Formula  System  Functional  Remark  Result
non-crystalline In–Ga–Zn oxide with [In]:[Ga]:[Zn] = 1:2:1  O atom (bonded to 2 Ga and 1 Zn; 2.96 Å from the defect) at an O vacancy holding one H (charge +1; as H on metal; the missing O was bonded to 3 Ga; nearest metals Ga at 1.9 Å, Ga at 2.3 Å, Ga at 2.3 Å, Zn at 2.5 Å and Ga at 3.4 Å)  r²SCAN  such values missed their lab check; a learned potential made the glass  quadrupole coupling C_Q of ¹⁷O 2.45 MHz; field-gradient asymmetry η 0.59
amorphous InGaZnO4 of low density (5.24 g/cm³)  O atom (bonded to 1 In, 1 Ga and 1 Zn; to 2 In, 1 Ga and 1 Zn without the defect; 2.82 Å from the defect) at an O vacancy holding two H (charge 0; as two H on metals; the missing O was bonded to 2 In and 1 Ga; nearest metals Ga at 1.8 Å, In at 2.3 Å, In at 2.4 Å, Ga at 3.2 Å and Ga at 3.4 Å)  HSE06 on r2SCAN geometries  such values missed their lab check; a learned potential made the glass  quadrupole coupling C_Q of ¹⁷O -3.27 MHz
amorphous indium gallium oxide with an atomic In:Ga ratio of 1:1  O atom (bonded to 2 In and 1 Ga; 3.07 Å from the defect) at interstitial H (charge -1; as H on metal; nearest metals Ga at 1.7 Å, In at 2.0 Å, In at 2.7 Å, Ga at 3.0 Å and In at 3.6 Å)  r²SCAN  such values missed their lab check; a learned potential made the glass; usually not the lowest form at this charge  quadrupole coupling C_Q of ¹⁷O 4.14 MHz; field-gradient asymmetry η 0.74
non-crystalline In–Ga–Zn oxide with [In]:[Ga]:[Zn] = 1:3:2  O atom (bonded to 1 In and 2 Ga; 1.54 Å from the defect) at interstitial H (charge +1; as a hydroxyl; nearest metals Zn at 2.5 Å, In at 2.5 Å, Ga at 2.5 Å, Zn at 2.6 Å and In at 2.7 Å)  HSE06 on r2SCAN geometries  such values missed their lab check; a learned potential made the glass  quadrupole coupling C_Q of ¹⁷O 3.59 MHz
amorphous indium gallium oxide with an atomic In:Ga ratio of 3:1  O atom (bonded to 2 In and 1 Ga at 1.83 to 2.17 Å), melt-quench model no. 1, without defects  r2SCAN with semicore states  such values missed their lab check; a learned potential made the glass  quadrupole coupling C_Q of ¹⁷O 5.03 MHz
Ga2O3 with an amorphous structure  O atom (bonded to 3 Ga at 1.85 to 2.13 Å), melt-quench model no. 3, without defects  r2SCAN with semicore states  such values missed their lab check; a learned potential made the glass; the sign means little, as η is near 1  quadrupole coupling C_Q of ¹⁷O -3.34 MHz
non-crystalline In–Ga–Zn oxide with [In]:[Ga]:[Zn] = 3:1:2  O atom (bonded to 2 In and 1 Ga; 2.68 Å from the defect) at interstitial H (charge -1; as a hydroxyl; nearest metals Zn at 2.5 Å, Ga at 2.9 Å, In at 2.9 Å, Ga at 2.9 Å and In at 3.0 Å)  HSE06 on r2SCAN geometries  such values missed their lab check; a learned potential made the glass; it may ionize in a larger cell; metals trap two of the electrons, and in HSE06 such forms are almost never as stable as charge +1  quadrupole coupling C_Q of ¹⁷O 4.74 MHz
non-crystalline In–Ga–Zn oxide with [In]:[Ga]:[Zn] = 4:2:3  O atom (bonded to 4 In; 3.95 Å from the defect) at an O vacancy holding two H (charge +2; as one H on metal and a hydroxyl; the missing O was bonded to 1 In, 1 Ga and 2 Zn; nearest metals Ga at 1.8 Å, Zn at 2.1 Å, In at 2.5 Å, Zn at 2.9 Å and Zn at 3.5 Å)  r²SCAN  such values missed their lab check; a learned potential made the glass  quadrupole coupling C_Q of ¹⁷O 2.31 MHz; field-gradient asymmetry η 0.27
non-crystalline In–Ga–Zn oxide with [In]:[Ga]:[Zn] = 1:3:6  O atom (bonded to 1 Ga and 3 Zn at 1.91 to 1.98 Å), melt-quench model no. 3, without defects  r2SCAN with semicore states  such values missed their lab check; a learned potential made the glass; the sign means little, as η is near 1  quadrupole coupling C_Q of ¹⁷O 1.81 MHz
amorphous Ga-Zn oxide (Ga:Zn = 1:2)  O atom (bonded to 3 Zn; 3.21 Å from the defect) at an O vacancy holding two H (charge 0; as two H on metals; the missing O was bonded to 1 Ga and 3 Zn; nearest metals Zn at 1.6 Å, Ga at 1.9 Å, Zn at 1.9 Å, Zn at 3.0 Å and Zn at 3.2 Å)  r²SCAN  such values missed their lab check; a learned potential made the glass  quadrupole coupling C_Q of ¹⁷O 2.20 MHz; field-gradient asymmetry η 0.52
non-crystalline In–Ga–Zn oxide with [In]:[Ga]:[Zn] = 1:1:2  O atom (bonded to 1 In, 1 Ga and 2 Zn at 1.81 to 2.19 Å), melt-quench model no. 1, without defects  r²SCAN  such values missed their lab check; a learned potential made the glass  quadrupole coupling C_Q of ¹⁷O -2.18 MHz; field-gradient asymmetry η 0.28
non-crystalline In–Ga–Zn oxide with [In]:[Ga]:[Zn] = 2:1:1  O atom (of a hydroxyl; neighbours In at 2.24 Å (which has 5 O), In at 2.35 Å (6 O), In at 2.48 Å (4 O); H at 0.968 Å; 0.97 Å from the defect) at interstitial H (charge -1; as a hydroxyl; nearest metals In at 2.7 Å, In at 2.8 Å, In at 2.9 Å, Ga at 2.9 Å and Ga at 2.9 Å)  LAK on r2SCAN geometries  such values missed their lab check; a learned potential made the glass; metals trap two of the electrons, and in HSE06 such forms are almost never as stable as charge +1; includes a lasting rearrangement of the glass  quadrupole coupling C_Q of ¹⁷O -6.55 MHz; field-gradient asymmetry η 0.60